DFT results

InGaS3 in P-3m1, trigonal by optB86b-vdW => average volume per atom 22.6 A^3/atom